Calculated properties

When tetragonal Ti₃Zn₂Si in P4/mmm is calculated with DFT-PBEsol, the ΔHf is -0.36 eV per atom.
We ran hybrid DFT (HSE06) on NiAgCu2 in P2/m (remark: doubtful: it includes the strain energy of another functional's geometry) and found that its ΔHf is 0.20 eV per atom.
When trigonal ScAgS₂ in P3̄m1 is calculated with RPA@r²SCAN, the ΔHf is -1.48 eV per atom.
We ran PET-OMAD-S (machine-learned potential) on tetragonal Ti₂LiSb₃ in P4̄m2 and found that its ΔHf is -0.43 eV per atom.
When orthorhombic MnLi₅ in Cmmm is calculated with AM05 (remark: not the ground state; doubtful: it includes the strain energy of another functional's geometry), the ΔHf is 0.31 eV per atom.
We ran DFT (r2SCAN) on MgHfAu2 in Fm-3m and found that its ΔHf is -0.60 eV per atom.
When rhombohedral YScAsTe in R3m is calculated with hybrid DFT (HSE06), the ΔHf is -1.61 eV per atom.
We ran r²SCAN+SOC on trigonal BaCaZn₂In₂ in P3̄m1 and found that its ΔHf is -0.47 eV per atom.
When tetragonal Hf₄AuGa in I422 is calculated with hybrid DFT (HSE06), the ΔHf is -0.35 eV per atom.
When cubic AgCoZnGa in F4̄3m is calculated with DFT (r2SCAN), the ΔHf is 0.06 eV per atom.
We ran hybrid DFT (HSE06) on monoclinic Be₂Cd₂Se₃S in Cm (remark: doubtful: it includes the strain energy of another functional's geometry) and found that its ΔHf is -0.81 eV per atom.
When tetragonal AgIn₅S₄Se₄ in P4̄2m is calculated with DFT (LDA) (remark: doubtful: it includes the strain energy of another functional's geometry), the ΔHf is -0.49 eV per atom.
When tetragonal TiVC in I4̄2d is calculated with DFT (LDA), the ΔHf is -0.60 eV per atom.
When Cd2ScGe in P4/mmm is calculated with MS0, the ΔHf is -0.36 eV per atom.
When cubic MgZrCu₄ in F4̄3m is calculated with r²SCAN+rVV10, the ΔHf is -0.15 eV per atom.
When tetragonal Y₄MoAl₃ in I4/mmm is calculated with DFT-PBEsol, the ΔHf is -0.23 eV per atom.
When TaVGe in P-62m is calculated with r²SCAN+rVV10, the ΔHf is -0.45 eV per atom.
When orthorhombic InGaAlAs₃ in C222₁ is calculated with optB88-vdW (remark: doubtful: it includes the strain energy of another functional's geometry), the ΔHf is -0.36 eV per atom.
We ran RPA@r²SCAN on tetragonal NaCd₂GaO₄ in I4̄2m and found that its ΔHf is -1.64 eV per atom.
We ran WC on tetragonal Sc₄HfAg in P4/mmm and found that its ΔHf is -0.06 eV per atom.
We ran DFT (r2SCAN) on orthorhombic Mn₂WSi in Ama2 (remark: doubtful: a missing or small moment may come from starting with too little spin, or none) and found that its ΔHf is 0.05 eV per atom.
When Zr3TiBi2P2 in P3m1 is calculated with hybrid DFT (HSE06), the ΔHf is -1.07 eV per atom.
We ran DFT (LDA) on trigonal Sn₂GeSi in P3m1 (remark: doubtful: it includes the strain energy of another functional's geometry) and found that its ΔHf is 0.12 eV per atom.
When Na2CdSnO4 in I-4 is calculated with MACE-MPA-0 (machine-learned potential), the ΔHf is -1.60 eV per atom.
When orthorhombic MgSn₅ in Cmmm is calculated with BEEF-vdW, the ΔHf is 0.03 eV per atom.
We ran hybrid DFT (HSE06) on Sc5RuAl4 in P4/mmm (remark: doubtful: it includes the strain energy of another functional's geometry) and found that its ΔHf is -0.61 eV per atom.
We ran DFT-PBEsol on Ti3Au2 in I4/mmm and found that its ΔHf is -0.34 eV per atom.
When monoclinic Al₆TeSe₅ in C2/m is calculated with DFT (LDA), the ΔHf is -0.45 eV per atom.
When tetragonal LaCu₄Ag₂ in I4/mmm is calculated with DFT (r2SCAN), the ΔHf is -0.06 eV per atom.
We ran SCAN on tetragonal Ir₄Pd₂InGa₅ in I4/mmm (remark: doubtful: it includes the strain energy of another functional's geometry) and found that its ΔHf is -0.38 eV per atom.
When tetragonal ZrTiSi in I4/mmm is calculated with RPA@r²SCAN, the ΔHf is -0.76 eV per atom.
When tetragonal La₃YO₄F₄ in I4mm is calculated with DFT (r2SCAN), the ΔHf is -4.15 eV per atom.